DFT results

Within RPBE//rev-vdW-DF2, IrF<sub>6</sub> on the Si-terminated IrSi(011) surface (axes b < a < c) with a precoverage of 7.6 I per nm² (slab area 1.57 × 10⁻¹⁴ cm² per cell) (remark: the same calculation in rev-vdW-DF2 missed its lab check on clean surfaces; the layer rearranges into a higher form than its reference, and a lower one may exist) is found to have an E<sub>ad</sub> (negative = bound) of -0.46 eV.
Within r2SCAN+rVV10//rev-vdW-DF2, SiH<sub>3</sub>Cl* → SiH<sub>2</sub>Cl* + H* on Co/Si-terminated CoSi(100) with 2.6 acac per nm² (1.56 nm² cell, acac: acetylacetonate) (remark: not checked against measurements; the slab's lower magnetic state isn't used) is found to have a reaction energy relative to isolated adsorbed species, without coadsorbate interactions of -0.53 eV.
An O atom (of a hydroxyl; neighbours Zn at 2.05 Å (which has 4 O), In at 2.20 Å (6 O), In at 2.50 Å (6 O); H at 0.970 Å; 0.97 Å from the defect) at interstitial H (charge +1; as a hydroxyl; nearest metals Zn at 2.4 Å, In at 2.5 Å, Zn at 2.7 Å, In at 2.7 Å and Ga at 3.0 Å) in amorphous In-Ga-Zn-O (In:Ga:Zn = 2:1:3) was studied in HSE06 on r2SCAN geometries (remark: such values missed their lab check; a learned potential made the glass; includes a lasting rearrangement of the glass), where its C_Q (e²qQ/h) of ¹⁷O equals -6.11 MHz and its asymmetry parameter η of the electric field gradient tensor equals 0.17.
A Ga atom (with a share of the trapped electrons; neighbours O at 1.85, 1.94 and 2.00 Å; nearest metal Ga at 2.47 Å; 0.93 Å from the defect) at an O vacancy (charge 0; the missing O was bonded to 2 Ga and 1 Zn; nearest metals Ga at 0.9 Å, Ga at 2.0 Å, Zn at 2.2 Å, Zn at 2.9 Å and Ga at 3.2 Å) in amorphous In-Ga-Zn-O (In:Ga:Zn = 2:3:1) was studied in HSE06 ΔSCF on r2SCAN geometries (remark: not checked against measurements; a learned potential made the glass; includes a lasting rearrangement of the glass), where its ΔBE(Ga 2p) relative to the Ga mean in the defect-free film equals -0.10 eV.
A Ga atom (bonded to 4 O; 3.67 Å from the defect) at interstitial H (charge -1; as H on metal; nearest metals In at 1.7 Å, In at 2.7 Å, In at 2.9 Å, In at 3.3 Å and In at 3.4 Å) in amorphous ternary oxide containing indium and gallium in a mole ratio of 2 to 1 was studied in r²SCAN (remark: such values missed their lab check; a learned potential made the glass; usually not the lowest form at this charge; includes a lasting rearrangement of the glass), where its nuclear quadrupole coupling constant C_Q of ⁷¹Ga equals 15.6 MHz and its asymmetry parameter η of the electric field gradient tensor equals 0.37.
Within PBEsol ΔSCF on r2SCAN+rVV10 geometries, an S atom (bonded to H and C, and to Zr of the surface; donating an H bond to O) of intact adsorbed HexSH on hydroxylated monoclinic ZrO<sub>2</sub>(-111) surface (4.5 bridging OH/nm²) (surface concentration Γ = 0.75 nm⁻²) (remark: its lab check passed, but had no case like this; at best metastable, as a reacted form is lower) is found to have an E<sub>B</sub>(S 2p3/2) (adsorbate-free surface E<sub>vac</sub> = 0, calibrated to one experimental line) of 168.25 eV.
An O atom (bonded to 3 Ga; 3.08 Å from the defect) at an O vacancy holding one H (charge -1; as H on metal; the missing O was bonded to 3 Ga; nearest metals Ga at 1.9 Å, Ga at 2.1 Å, Ga at 2.4 Å, Ga at 2.7 Å and Ga at 3.4 Å) in amorphous ternary oxide containing indium and gallium in a mole ratio of 1 to 2 was studied in r²SCAN (remark: not checked against measurements; a learned potential made the glass; it may ionize in a larger cell; metals trap two of the electrons, and in HSE06 such forms are almost never as stable as charge +1; without the cell's charged background, about 0.2 eV higher per unit of positive charge; with the core hole its sign may differ), where its initial-state ΔBE(O 1s) vs. the O mean in the defect-free film equals 0.79 eV and its initial-state O 1s core-level shift (CLS) from the same atom's binding energy in the pristine structure equals 0.58 eV.
Within LC-ωPBE, a three-Ga-backed N dangling-bond trap near Si<sub>3</sub>N<sub>4</sub> on polar-face GaN (1.0 Å into the GaN from interface 2, the N face, (000-1), of GaN against Si3N4, total charge 0, reaction: N• + H2 → N-H + H) (remark: one path at one site in one model; the dangling bond's spin starts on another atom; not checked against measurements) is found to have a ΔE<sub>rxn</sub> (separated reactants → separated products) of 0.08 eV.
Within r2SCAN with half a core hole, an O atom (neighbours Ga at 1.89 Å (which has 5 O), Zn at 1.90 Å (4 O), Zn at 1.91 Å (5 O); 3.95 Å from the defect) at an O vacancy (charge 0; the missing O was bonded to 1 In and 3 Zn; nearest metals Zn at 1.5 Å, In at 1.9 Å, Zn at 2.3 Å, Zn at 2.5 Å and Zn at 3.7 Å) in amorphous In-Ga-Zn oxide (In:Ga:Zn = 2:1:2) (1 eV broadening, energy scale calibrated to ZnO's measured peak) (remark: such values missed their lab check; a learned potential made the glass) is found to have an onset energy of the oxygen K-edge NEXAFS spectrum at the 0.25 Mb level of 531.72 eV, an O K-edge XAS centroid (528–548 eV) of 539.19 eV, an energy of the 1st of 5 peaks in the oxygen K-edge X-ray absorption spectrum of 536.1 eV, a position of the 2nd of 5 oxygen K-edge absorption peaks of 538.6 eV, a hν at O K-edge XAS peak 3 of 5 of 541.0 eV and an energy of the 4th of 5 peaks in the oxygen K-edge X-ray absorption spectrum of 542.7 eV.
A Sc–B defect pair (ScSi–BSi) in 4H-silicon carbide (4H polytype, charge 0, C1 symmetry, local vibrational mode: the highest of 3, mainly a stretch of C-B) was studied in RPBE at r2SCAN's lattice (remark: may lie within the host's longitudinal optical band), where its mode frequency (harmonic) equals 972 1/cm.
scission of surface-bound Hf(NH<sub>3</sub>)Cl<sub>4</sub> into surface-bound HfCl<sub>4</sub> and NH<sub>3</sub> on the Hf/N termination of HfN(100) was studied in harmonic transition-state theory on rev-vdW-DF2 (remark: this method missed its lab check on barriers; no saddle was found on the path), where its log10 k<sub>fwd</sub> (s⁻¹) at 200 °C equals 4.4, its log10 k<sub>fwd</sub> (s⁻¹) at 300 °C equals 6.6, its log10 k<sub>fwd</sub> (s⁻¹) at 400 °C equals 8.1 and its log10 of the reverse rate constant in s⁻¹ at 300 °C, per site at unit coverages equals 7.2.
The reaction Ge-H* + Ta(NMe2)5 → Ge-NMe2* + TaH(NMe2)4 (ligand's swap with surface hydrogen) on Ge(100)-(2×1), with one H on each dimer atom (1.28 nm² cell) was studied in RPBE//r2SCAN+rVV10 (remark: not checked against measurements; the saddle covers only part of the step), where its activation barrier, largest rise from a minimum to a saddle equals 1.69 eV, its transition state energy with respect to the isolated reactants equals 2.39 eV, its reverse barrier (largest rise from a minimum to a saddle) equals 1.37 eV and its E<sub>a</sub>,overall incl. desorption (largest energy increase from any state to a later one) equals 2.39 eV.